Calculated properties

The reaction C4H12NOSi* + H2O → C4H13NOSi + OH* at a full inhibitor layer of bis(dimethylamino)dimethylsilane (bound by SiMe2(NMe2)2 + H* → SiC4H12N* + C2H7N; 2.0 per nm²) on amorphous TiO₂ with 4.1 OH/nm² (1.46 nm² supercell) was studied in HSE06-D3(BJ)//r²SCAN+rVV10 (remark: r2SCAN+rVV10 missed its lab check on layers' densities and losses; one patch of a glass that a learned potential made), where its ΔE_rxn (separated reactants → adsorbed products) equals -0.39 eV, its reaction energy between isolated reactants and isolated products equals 1.24 eV and its desorption energy of the gaseous by-product equals 1.62 eV.
The recoil ejection of SiF from the surface of β-Si3N4(0001) with 6.0 F and 6.0 NH per nm² (single trajectory, recoil energy 21.86 eV, whole SiF group kicked along the outward surface normal, 3 Si–N bonds to the surface, group's Si atom 1.28 Å below the topmost atom, 1.50 nm² cell, 0 K) was studied in r²SCAN molecular dynamics, where its net restoring force F acting on the recoiling SiF at 76.17 fs equals 3.35 eV/Å and its net restoring force F acting on the recoiling SiF at 119.61 fs equals 1.25 eV/Å.
Within r²SCAN ΔSCF, an O atom (neighbours Ga at 1.89 Å (which has 4 O), Ga at 1.91 Å (4 O), Zn at 2.11 Å (4 O), Zn at 2.20 Å (4 O)) in amorphous Ga-Zn-O with Ga:Zn = 2:1 (defect-free, melt-quenched sample 2) (remark: not checked against measurements; a learned potential made the glass) is found to have an oxygen 1s core-level binding energy minus its mean value in the film without defects of 0.54 eV.
Within B3LYP-D4/C-PCM, Si–O bond scission by water in the aqueous phase for silicon oxynitride modeled as the Si(NH₂)₃-OSiH₃ cluster (3 additional explicit water molecules, pure water, associative mechanism) (remark: this method missed its lab check; probably overstates the barrier, as another protonated group would leave first) is found to have a free energy rise between the two structures that determine the ωB97M-V barrier (25 °C) of 85.5 kJ/mol.
the gas-phase ion-pair formation e⁻ + nBuOH → CH2CH2OH⁺ (rearranged) + C2H5⁻ + e⁻ (parent molecule: 1-butanol) was studied in B2GP-PLYP-D3(BJ)//ωB97X-D3(BJ) (remark: not checked against measurements), where its thermochemical threshold at 0 K equals 10.33 eV.
Within PBE0-D3(BJ)//ωB97X-D3(BJ), electron-impact ion-pair formation from gas-phase SiHFI giving SiHI⁺ and F⁻ (remark: not checked against measurements) is found to have a thermochemical threshold at 0 K of 10.47 eV.
perovskite BaTiO₃:Ca (3 Ca_Ba per 8 f.u.) (stress-free Pmm2 phase, one quasi-random configuration, a ≤ b ≤ c in the pseudocubic frame) was studied in DFT (PBEsol) (remark: not checked against measurements; the perovskite cell's tilts and polarity may come from its cation order; the cell is polar, so this may be a frozen ferroelectric's response; includes local shifts around the defects), where its ionic polarisation (point-charge model, formal valences) equals 35.8 μC cm⁻².
Within B3LYP-D4/C-PCM, NH₃-mediated Si–Ge bond hydrolysis in SiH₂(GeH₃)–GeH₃ (SiGe cluster model) in water (direct reaction in 1 M etchant without forming an adduct, 3 extra explicit solvent waters) (remark: this method missed its lab check; ωB97M-V's barriers for Ge and SiGe are far above those from measured etch rates) is found to have a free energy rise between the two structures that determine the ωB97M-V barrier (25 °C) of 90.9 kJ/mol.
Within scalar-relativistic ωB97M-V, an isolated pair of neutral Rh and Tl atoms (lowest electronic state found, classical scattering by the repulsive part of the potential, by centre-of-mass energy) (remark: not checked against measurements) is found to have a diffusion cross-section Q⁽¹⁾ at E = 100 eV of 5.64 Å², a diffusion cross-section Q⁽¹⁾ at E = 300 eV of 3.68 Å², a diffusion cross-section Q⁽¹⁾ at E = 1000 eV of 2.12 Å² and a diffusion cross-section Q⁽¹⁾ at E = 3000 eV of 1.19 Å².
Within ωB97X-D3(BJ), gaseous SbOBr3⁻ (doublet, anion of: tribromooxoantimony) is found to have a R_Sb–O of 1.807 Å, a distance from the Sb centre to the nearest ligand Br atom of 2.558 Å, a longest Sb–Br distance from the central atom to a ligand of 2.658 Å, a smallest ∠(Br–Sb–Br) of 101 deg, a max. bond angle Br-Sb-Br of 128 deg and a Br-Sb-O bond angle (min.) of 107 deg.
A Zn atom (bonded to 4 O; 3.85 Å from the defect) at interstitial H (charge -1; as H on metal; nearest metals Ga at 1.7 Å, Ga at 1.8 Å, Ga at 2.5 Å, In at 2.8 Å and Ga at 3.2 Å) in amorphous phase of InGaZnO₄ (270 K/ps quench) was studied in r2SCAN meta-GGA (remark: not checked against measurements; a learned potential made the glass; usually not the lowest form at this charge; includes a lasting rearrangement of the glass; without the cell's charged background, about 0.2 eV higher per unit of positive charge; with the core hole its sign may differ), where its initial-state Zn 1s core-level binding energy shift relative to the Zn average in the defect-free film equals -0.14 eV and its Zn 1s BE shift (initial state only, same atom, defective minus pristine) equals -0.20 eV.
layered hexagonal (held flat) Al0.67Sc0.33N with Y on 2.08% of the cation sites (stress-free, one quasi-random Al31Sc16YN48 cell) was studied in DFT-LDA (remark: not checked against measurements), where its energy referenced to the wurtzite polymorph equals 34.7 meV per formula unit.
Sn_Ga in wurtzite GaN (charge state +1, free-carrier scattering neglected, defect concentration 1 × 10²⁰ cm⁻³, directionally averaged) was studied in PBEsol (partly with r²SCAN force constants) + T-matrix and Boltzmann transport (remark: the same calculation in r2SCAN missed its lab check on dopants that give free carriers; the defect's scattering is probably a little low), where its phonon thermal conductivity at 300 K with mean free paths limited to 20 nm by boundary scattering equals 17.7 W m⁻¹ K⁻¹, its phonon thermal conductivity at 300 K with mean free paths limited to 100 nm by boundary scattering equals 43.2 W m⁻¹ K⁻¹ and its phonon thermal conductivity at 300 K with mean free paths limited to 1000 nm by boundary scattering equals 89.2 W m⁻¹ K⁻¹.
free-standing GaS monolayer with an Ti adatom was studied in dielectric-dependent range-separated hybrid r²SCAN (remark: the same atoms are lower as another defect; an unsure charge correction; such values missed their lab check), where its charge-state transition level (−1/−2) referenced to the VBM equals 4.01 eV, its charge-state transition level (−1/−2) under the CBM equals 0.29 eV and its ε(-1/-2) vs. vacuum equals -3.33 eV.
Within r²SCAN+rVV10, a Pca2_1 Hf₀.₅Zr₀.₅O₂ (001) slab in vacuum (2 cation layers) (polar axis c, Hf and Zr in alternate planes, 1×2 cell, with 1 × (O²⁻ added on the positive face and O²⁻ taken off on the negative face) per 53 Å² cell, faces named by its polarization as cut) (remark: not checked against measurements; the film left that phase as it relaxed, and what it became depends on the search; the k-mesh can miss a band edge) is found to have an ionisation energy of the positively polarised face of 8.30 eV, an ionization energy of the negative polar surface of 8.30 eV, a χ (P⁺ surface) of 3.96 eV, an electron affinity of the negative polar surface of 3.96 eV and a theoretical E_g (counting any surface states) of 4.34 eV.
Within HSE06-D3(BJ)//r²SCAN+rVV10, the reaction O-Zr(C5H5)(NMe2)2* + O3 → O-Zr(C5H5)(NMe2)(NMeCH2-OOOH)* (oxidant's insertion; following O-H* + ZrCp(NMe2)3 → O-Zr(C5H5)(NMe2)2* + HNMe2; the grafted Zr is bonded to one O of the surface) on α-cristobalite SiO₂(101) terminated by 4.9 non-geminal single silanol groups per nm² (1.63 nm² surface cell) (remark: not checked against measurements) is found to have an overall reaction energy, from the separated reactants to the product of -2.14 eV and an E_rxn at the most stable site found (product vs. separated reactants) of -2.60 eV.
the surface reaction MoF₆* + H* → MoF₅* + HF* on the Si-terminated Mo₃Si(110) surface was studied in rev-vdW-DF2, where its Mo–F distance in the transition state, breaking bond equals 2.21 Å, its F···H distance in the TS geometry (bond making) equals 1.27 Å, its imaginary frequency of the transition state (magnitude, rigid slab) equals 1131 cm^-1, its total net Bader charge of the adsorbed species in the TS geometry equals -1.18 e and its zero-point energy contribution to the forward activation barrier equals -0.10 eV.
An In atom (bonded to 6 O; 3.58 Å from the defect) at an O vacancy (charge +2; the missing O was bonded to 4 In; nearest metals In at 2.2 Å, In at 2.5 Å, In at 2.9 Å, In at 3.0 Å and In at 3.6 Å) in amorphous In2O3 was studied in r2SCAN meta-GGA (remark: not checked against measurements; a learned potential made the glass; without the cell's charged background, about 0.2 eV higher per unit of positive charge; with the core hole its sign may differ), where its initial-state In 1s core-level binding energy shift relative to the In average in the defect-free film equals 0.03 eV and its In 1s BE shift (initial state only, same atom, defective minus pristine) equals 0.02 eV.
An O atom (neighbours In at 2.17 Å (which has 6 O), In at 2.18 Å (5 O), In at 2.33 Å (7 O), In at 2.59 Å (6 O)) in amorphous indium gallium zinc oxide with an atomic ratio of In:Ga:Zn = 10:1:1 (quenched structure 2, no defects, broadening of 1 eV, energy axis shifted so the ZnO peak matches experiment) was studied in r²SCAN with half a core hole (remark: not checked against measurements; a learned potential made the glass), where its O K-edge absorption cross section at the 1st of 3 peaks equals 1.31 Mb, its O K-edge XAS peak cross-section (peak 2 of 3) equals 0.92 Mb and its O K-edge XANES intensity at the top of peak 3 of 3 (as a cross section) equals 0.64 Mb.
The reaction O-H* + AlMe3 → O-AlMe2* + CH4 (AlMe3 = trimethylaluminium) on amorphous Al₂O₃ with 7.2 OH/nm² (1.11 nm² supercell) was studied in r²SCAN+rVV10 (remark: one patch of a glass that a learned potential made; the slab has a lower form), where its Bader charge of the reacting O atom at the transition state equals -1.57 e, its Bader charge of the reacting H atom at the transition state equals 0.46 e, its Bader charge of the reacting Al atom at the transition state equals 2.44 e and its Bader charge of the reacting C atom at the transition state equals -0.64 e.
an isolated Pd adatom on 2 ML of pseudomorphic Pd on Ru(0001) was studied in RPBE (remark: the same calculation in r2SCAN+rVV10 missed its lab check on metal adatoms; the added element's arrangement is assumed), where its E_ads (vs. isolated atom, negative = bound) equals -2.158 eV.
Within PBE0-D3(BJ) on r²SCAN+rVV10 geometries, one HCl molecule in Si₃₆O₇₅H₆ model of amorphous SiO₂ with a 1:6 OH-to-Si ratio (remark: not checked against measurements; the glass is a bond-switching model) is found to have an energy of solution at the energetically preferred site (w.r.t. the free gas, negative means bound, median of 5 model cells) of -0.46 eV.
Within RPBE, Ru at the Σ11 (113)[1-10] symmetric tilt grain boundary in fcc Cu (one solute atom per 0.85 nm²) (remark: only its sign in r2SCAN was checked against measurements) is found to have an effect of solute on work of separation, per solute atom, Rice-Wang (positive = cohesion-enhancing, negative = embrittling), ground-state solute site on either fracture surface of -0.03 eV.
Within harmonic transition-state theory on rev-vdW-DF2, the reaction HMe-amd* → Me-amd* + H* on Co/Si-terminated CoSi(100) (HMe-amd: N,N'-dimethylacetamidine, Me-amd: N,N'-dimethylacetamidinate) (remark: this method missed its lab check on barriers) is found to have a log10 of the forward rate coefficient in s⁻¹ at 200 °C of 8.8, a log10 of the forward rate coefficient in s⁻¹ at 300 °C of 9.7, a log10 of the forward rate coefficient in s⁻¹ at 400 °C of 10.4, a log10(k_rev/s⁻¹) at 300 °C, per site at unit coverages of 4.1 and a log10 of the reaction probability per incident gas molecule at 300 °C of 0.0.
A Ga atom (neighbours O at 1.81, 1.82 and 1.84 Å; H at 1.56 Å; nearest metal Ga at 2.81 Å; 1.56 Å from the defect) at an O vacancy holding two H (charge +2; as one H on metal and a hydroxyl; the missing O was bonded to 3 Ga; nearest metals Ga at 1.8 Å, Ga at 1.9 Å, Ga at 2.2 Å, Ga at 3.4 Å and Ga at 3.7 Å) in amorphous Ga-Zn oxide (Ga:Zn = 5:1) was studied in LAK on r²SCAN geometries (remark: such values missed their lab check; a learned potential made the glass), where its ⁷¹Ga quadrupole coupling C_Q (eQV_zz/h) equals -13.7 MHz and its EFG asymmetry parameter η equals 0.88.
Within r2SCAN meta-GGA, Co impurity at the coincidence interface of (111)-oriented Cu and (0001)-oriented Ti (solute coverage 1 atom per 0.66 nm², 4:3 coincidence cell, 30° rotation, Ti strained -0.6% and -0.6%) (remark: this method missed its lab check; an idealized interface, with no sites tried inside the Ti; the conductor would break within itself first) is found to have a change in Griffith work of interfacial separation per solute atom (Rice-Wang, negative if embrittling), solute on the copper fracture surface of 0.30 eV and a ΔW_sep per unit area, solute staying with the Cu slab on separation of 0.07 J/m^2.
Within r2SCAN meta-GGA, silicon-doped Hf₀.₅Zr₀.₅O₂, antipolar orthorhombic phase (Pbca), dopant concentration 6.25% of cation sites (Hf₁₅Zr₁₅Si₂O₆₄ SQS supercell, one configuration, matched to the polar phase's (111) plane at +3% biaxial strain, own lowest-energy orientation) (remark: not checked against measurements) is found to have a smallest of the three pseudocubic lattice parameters of 5.102 Å, a pseudocubic lattice parameter b_pc, with a_pc ≤ b_pc ≤ c_pc of 5.132 Å and a largest pseudocubic lattice parameter of 5.292 Å.
Within HSE06 hybrid DFT, the Vac_Si–As_Si complex in 4H-SiC (space group #186) (4H polytype, charge -1, spin 1, on the quasi-cubic site of Si and the quasi-cubic site of Si, about C1 symmetry, nucleus: Si with 4 C at 1.83 to 1.90 Å, 1.83 Å from the atom with the most spin, the higher in isotropic coupling's size of 2 such) (remark: the isotropic part lacks core polarization) is found to have an isotropic part of the ²⁹Si hyperfine tensor of 16.8 MHz and an anisotropic ²⁹Si hyperfine constant b (A∥ = a + 2b) of 0.18 MHz.
Within scalar-relativistic MP2, an isolated system of one neutral helium atom and one neutral tungsten atom (lowest-energy electronic solution found, vs. two non-interacting atoms) (remark: not checked against measurements) is found to have a V(r = 0.35 Å) of 671.0 eV, a V(r = 0.4 Å) of 474.3 eV, a V(r = 0.45 Å) of 342.0 eV and a V(r = 0.5 Å) of 250.8 eV.
Within r²SCAN-D4/SMD//B3LYP-D4, Si-H bond cleavage in Si(GeH₃)(OH)₂-H (a cluster model of SiGe) by F⁻ in aqueous solution (3 additional explicit water molecules, 1 M etchant, associative mechanism) (remark: this method missed its lab check; the change with temperature is unreliable) is found to have a log₁₀(k_TST/s⁻¹) per bond (80 °C, [etchant] = 1 M) of 3.1.
Within PBEsol on r²SCAN+rVV10 geometries, rutile-phase TiO₂ doped substitutionally with 1 Be in place of Ti and interstitially with 2 H per 16 formula units (most stable of the configurations tested, unstressed P1 structure, axes as in ideal rutile with a ≤ b) (remark: not checked against measurements; the rutile cell is partly reconstructed; the rutile cell can't hold a distortion that may lower it) is found to have an average a-axis dynamical effective charge of titanium of 5.82 e, a site-averaged b-axis Born effective charge of titanium of 5.98 e, an avg. Ti Born effective charge (BEC, cc component) of 7.11 e, an average a-axis dynamical effective charge of beryllium of 2.44 e, a site-averaged b-axis Born effective charge of beryllium of 1.82 e and an avg. Be Born effective charge (BEC, cc component) of 2.21 e.
Within rev-vdW-DF2//r²SCAN+rVV10, GaEt3 adsorbed on Si(100)-(2×1), with one OH and one H on each dimer, and every OH on the same side of the row (non-dissociative adsorption, θ = 0.85 nm⁻²) (remark: not checked against measurements) is found to have a binding energy to the surface (negative if bound) of -0.89 eV.